* β-Si$_{3}$N$_{4}$ (0001) facet functionalized with NH$_{2}$ at 6.0/nm² and NH at 6.0/nm², surface N atom (bonded to 3 H and Si; donating an H bond to Cl, donating an H bond to N; level with the adsorbate-free surface's top heavy atom) beside intact adsorbed TaCl5, coverage 0.67 per nm²: r2SCAN ΔSCF on r2SCAN+rVV10 geometries (remark: its lab check passed, but had no case like this; a bond of the surface opens) N 1s core-level binding energy (CLBE, from the surface's pre-adsorption vacuum level, aligned to one measured peak) 404.42 eV, N 1s chemical shift referenced to the substrate's own N 1s line 4.00 eV, ΔBE_initial(N 1s) vs. substrate peak 3.03 eV, core-hole screening contribution to the N 1s BE shift relative to the substrate signal 0.97 eV
* F-43m InAs containing 2.8×10²⁰ cm⁻³ of Zn_In defects (1.56% of In sites), periodic array of neutral dopants, at the undoped r2SCAN+rVV10 lattice: r²SCAN (remark: the same calculation in HSE06 missed its lab check) spin-orbit correction to the optical mass of the rigid-band host at equal hole concentration 21 %
* gas-phase dissociative ionization e⁻ + Ru(EtCp)(dmpd) → Ru(dmpd) + EtCp⁺ + 2 e⁻, dmpd: 2,4-dimethylpentadienyl: PBE0-D3(BJ)//ωB97X-D3(BJ) (remark: not checked against measurements; a ground state's spin is unsure) thermochemical threshold E$_{th}$(0 K) 13.08 eV
* initially bare Ge(100), with buckled dimers (p(2×2)), after adsorbing 3.1 F per nm², reaction HF(g) → F(surface) + 1/2 H2(g), 1.28 nm² cell: RPBE//r2SCAN+rVV10 (remark: r2SCAN+rVV10 missed its lab check on metals) ΔE$_{r}$ averaged over coverage from 0 to this value -0.64 eV
* Ga-doped rocksalt Al$_{0.83}$Sc$_{0.17}$N with 8.33% of the cation sites substituted, stress-free, one quasi-random Al36Sc8Ga4N48 cell: LDA lattice constant a 4.111 Å
* 4H-carborundum (P6$_{3}$mc), H$_{\mathrm{i}}$ center, 4H polytype, charge +1: HSE06 (remark: rough, as an atom is too loosely held to be harmonic) bond-stretching force constant k between H and its nearest C neighbor 24.7 eV/Å², bond-stretching force constant k between H and its nearest Si neighbor 5.5 eV/Å², H–C stretching force constant for the 2nd nearest C atom 0.2 eV/Å², H–Si stretching force constant for the 2nd to 3rd nearest Si atoms 3.0 eV/Å², radial force constant per pair for the 3rd to 4th shortest H–C distances -0.1 eV/Å²
* [Fe(NH$_{3}$)$_{6}$]²⁺ complex in water, octahedral, quintet: B3LYP-D4/C-PCM with no outer waters nitrogen–hydrogen bond length for the most positive hydrogen 1.023 Å, vibrational ZPE 591.0 kJ mol⁻¹, symmetric Fe–L stretch frequency (harmonic) 331 cm^-1, coordination number of iron 6
* loss of one O atom from adsorbed CF$_{2}$O to the Ir(111) surface, leaving CF$_{2}$* and O*: harmonic transition-state theory on rev-vdW-DF2 (remark: this method missed its lab check on barriers) log10 k$_{f}$(200 °C) in s⁻¹ 5.1, log10 k$_{f}$(300 °C) in s⁻¹ 6.5, log10 k$_{f}$(400 °C) in s⁻¹ 7.5, lg(k$_{rev}$/s⁻¹) at 300 °C, site-normalised, unit coverages 6.2, reactive sticking coefficient at 300 °C (log10) -7.0
* gas-phase dissociative ionization e⁻ + GaMe2(NH3) → GaMe2 + NH3⁺ + 2 e⁻: B2GP-PLYP-D3(BJ)//ωB97X-D3(BJ) (remark: not checked against measurements) thermochemical threshold E$_{th}$(0 K) 10.60 eV
* model 3 of the SiO$_{2}$/Si(001) interface, Si dangling bond (backed by three Si, a model of the Pb1 centre) near the interface, 1.0 Å into the Si from interface 1, total charge 0, reaction: Si-H → bare Si + H in a nearby bond: r²SCAN (remark: one path at one site in one model; the same calculation in HSE06 missed its lab check) forward energy barrier 2.51 eV, E$_{TS}$ − E$_{FS}$ 0.54 eV, reaction energy 1.97 eV
* wolfram (W) (Im$\bar{3}$m), F hopping between interstitial positions: RPBE + harmonic transition-state theory on rescaled r2SCAN geometries and vibrations (remark: not checked against measurements; most of the impurity would be trapped at vacancies, so a measured diffusivity would be lower) log₁₀ D (D in m²/s) at 100 °C -11.2, log₁₀ D (D in m²/s) at 400 °C -9.3, log₁₀ D (D in m²/s) at 800 °C -8.5, activation energy for diffusion from the Arrhenius slope at 400 °C 0.31 eV, log₁₀[D₀/(m² s⁻¹)] at 400 °C -7.0
* lanthanum-doped wurtzite GaN (8.33% of cation sites), stress-free, one quasi-random Ga44La4N48 cell: PBEsol (remark: the same calculation in r2SCAN+rVV10 missed its lab check) optical dielectric constant normal to the c-axis 6.36, ε$_{zz}$^∞ (z ∥ c) 6.51
* cadmium monosulfide (CdS) (P6$_{3}$mc), intrinsic I$_{2}$ fault on the (0001) plane, under 3% tensile strain along the plane's normal, counting the work against that constant stress: LDA on r2SCAN geometries electron potential-energy step across the fault, towards the cation face -0.043 eV
* a-HfO$_{2}$ (6.7 OH/nm²), reaction O-H* + HfCp2Me2 → O-Hf(C5H5)2Me* + CH4 (HfCp2Me2 = bis(cyclopentadienyl)dimethylhafnium) at a full inhibitor layer of butanethiol (bound by BuSH + OH* → C4H9S* + H2O; 3.3 per nm²), less one molecule per cell,, 1.19 nm² cell: r2SCAN+rVV10 (remark: one patch of a glass that a learned potential made) reacting H-C distance at the transition state 1.53 Å, reacting Hf-O distance at the transition state 2.20 Å, reacting O-H distance at the transition state 1.10 Å, reacting Hf-C distance at the transition state 2.59 Å
* an extra Al atom in amorphous Sc2O3, charge +1, mean over cells' lowest sites: r²SCAN (remark: this method missed its lab check; a learned potential made the glass; charge or spin leaves the guest in some cells) nearest-neighbor distance of Al 1.76 Å
* Heusler Cu2TiIn (Fm-3m), r2SCAN structure: HSE06 ρ₀ × λ, isotropic constant electron mean free path 12.4 ×10⁻¹⁶ Ω m²
* pair of neutral C and Al atoms in vacuum, lowest electronic state found, relative to the separate atoms: scalar-relativistic PBE0 (remark: not checked against measurements) V(r = 0.3 Å) 866.3 eV, V(r = 0.35 Å) 608.2 eV, V(r = 0.4 Å) 433.9 eV, V(r = 0.45 Å) 314.6 eV, V(r = 0.5 Å) 232.0 eV, V(r = 0.6 Å) 132.9 eV
* HfO$_{2}$/nitrided SiO$_{2}$/Si(001), N atom (bonded to 2 Si at 1.67 to 1.74 Å and 1 Hf at 2.22 Å; 0.1 Å into the amorphous HfO2 from the SiO2/HfO2 interface nearest the channel's lower face) in a stack: r2SCAN ΔSCF on HSE06 geometries (remark: atoms' shifts narrowly missed their lab check; one small model of the interface) B.E. of the N 1s photoelectron line w.r.t. E$_{v}$ of Si, after calibration to one measured line 396.82 eV
* a-InGaZnO (In:Ga:Zn = 2:1:1), O atom (of a hydroxyl; neighbours Ga at 1.87 Å (which has 4 O), In at 2.15 Å (4 O); H at 1.007 Å; 1.01 Å from the defect) at an O vacancy holding two H (charge +2; as one H on metal and a hydroxyl; the missing O was bonded to 1 In, 1 Ga and 2 Zn; nearest metals In at 1.8 Å, Zn at 2.0 Å, Zn at 2.2 Å, Ga at 2.4 Å and Zn at 3.6 Å): r²SCAN (remark: such values missed their lab check; a learned potential made the glass) ¹⁷O quadrupolar coupling constant C_Q 6.21 MHz, quadrupolar asymmetry parameter η$_{Q}$ 0.36
* the gas-phase dissociative ionization e⁻ + SiClBr2 → SiBr2⁺ + Cl + 2 e⁻: ωB97M-V//ωB97X-D3(BJ) (remark: not checked against measurements) thermochemical threshold E$_{th}$(0 K) 12.03 eV
* a-Al$_{2}$O$_{3}$ (7.2 OH/nm²), 1,2,4-triazole adsorbed, 1.11 nm² cell: r2SCAN+rVV10 (remark: not checked against measurements; includes a surface proton's move; one patch of a glass that a learned potential made; the slab has a lower form) molecular E$_{ads}$, negative for exothermic adsorption -1.59 eV
* the reaction Ta((CH3)3CN)(N(CH3)2)(NH2)* + H* → Ta((CH3)3CN)(NH2)* + HN(CH3)2* on N-terminated ε-TaN(10-11): rev-vdW-DF2 (remark: the saddle is only one stage's, and another may be higher; a much lower path may exist; DFT didn't follow the whole path) Ta-N bond length in the transition state (breaking bond) 2.12 Å, N-H bond length in the transition state (forming bond) 1.51 Å, imaginary frequency of the transition state (magnitude, rigid slab) 953 cm^-1, net adsorbate charge at the transition state from Bader analysis 0.00 e, ΔZPE‡ (forward) -0.02 eV
* TiSi2 (Cmcm), Si vacancy: r2SCAN + transition-state theory with r2SCAN vibrations (remark: this method missed its lab check on diffusion in compounds) log10 D$_{d}$ ∥ c (defect diffusivity in cm²/s, T = 300 °C) -5.3
* loss of one H atom from adsorbed CHNH$_{2}$ to the Mo(110) surface, leaving CNH$_{2}$* and H*: r2SCAN+rVV10//rev-vdW-DF2 (remark: the same calculation in rev-vdW-DF2 missed its lab check) forward activation barrier from the adsorbed reactant 0.35 eV
* bare (110)-oriented surface of rutile-structured TiO$_{2}$, surface Ti atom (bonded to 5 O, and to Cl of the adsorbate; 1.4 Å below the adsorbate-free surface's top heavy atom; one of 2 alike) beside the adsorbed product of the step MoO2Cl2 → MoO2Cl* + Cl*, coverage 0.87 per nm²: PBEsol ΔSCF on r2SCAN+rVV10 geometries (remark: its lab check passed, but had no case like this; the product may have lower forms; less sure, as electrons probably drifted into a level that the hole pulls down; less sure for a transition metal in a compound) Ti 2p3/2 chemical shift referenced to the substrate's own Ti 2p3/2 line 0.07 eV
* gaseous Sn(iPr-amd)2, iPr-amd: N,N'-diisopropylacetamidinato: ωB97M-V//PBE0-D3(BJ) ground-state spin multiplicity, M = 2S + 1 1
* pair of neutral K and Pt atoms in vacuum, lowest electronic state found, relative to the separate atoms: scalar-relativistic PBE0 (remark: not checked against measurements) V(r = 0.7 Å) 657.5 eV, V(r = 0.8 Å) 388.5 eV, V(r = 0.9 Å) 234.2 eV
* N$_{2}$_ad → 2 N_ad on Rh(111) with a preadsorbed Cl layer of 7.0 atoms nm⁻², 1.01 nm² cell: r2SCAN+rVV10//rev-vdW-DF2 (remark: the same calculation in rev-vdW-DF2 missed its lab check on clean surfaces' barriers; the layer rearranges into a higher form than its reference, and a lower one may exist; the slab's lower magnetic state isn't used; it binds differently on the clean surface) coverage-induced shift of the transition-state energy from its clean-surface value, both relative to the gas phase 1.76 eV
* tetragonal (P42/nmc) HfO2 with Ce on 12.5% of the cation sites, stress-free, one quasi-random Hf28Ce4O64 cell: HSE06 on r2SCAN+rVV10 geometries (remark: not checked against measurements; the tetragonal cell is distorted, and is tetragonal only on average) calculated band gap (counting any defect levels) 3.8 eV
* non-crystalline In-Zn oxide of metal composition In:Zn = 1:3, O atom (bonded to 1 In and 3 Zn; 2.66 Å from the defect) at an O vacancy holding two H (charge 0; as two H on metals; the missing O was bonded to 3 In and 1 Zn; nearest metals In at 2.1 Å, Zn at 2.1 Å, In at 2.2 Å, In at 2.6 Å and Zn at 2.9 Å): LAK on r2SCAN geometries (remark: such values missed their lab check; a learned potential made the glass) ¹⁷O quadrupolar coupling constant C_Q 3.39 MHz
* the reaction SiH2OC(CH3)(CHC(CH3)(O))* → acac* + SiH2* on Co(0001), acac: acetylacetonate: rev-vdW-DF2 (remark: the saddle has no imaginary mode on a rigid slab; the barrier may be far too high, as the path may not begin at the reactant's lowest pose) O-Si bond length in the transition state (breaking bond) 2.41 Å, net adsorbate charge at the transition state from Bader analysis -0.88 e, ΔZPE‡ (forward) 0.00 eV
* HfO$_{2}$:Ti (Pca2₁, Ti on 9.38% of cation sites), stress-free, one quasi-random Hf29Ti3O64 cell, single domain, axis 1 the long one and 3 along the polarization as counted from fluorite: r2SCAN+rVV10 clamped-ion term e33^(0) 0.64 C/m², e33 − e33^(0), with e33^(0) the clamped-ion term -2.70 C/m², clamped-ion elastic stiffness constant c33 456 GPa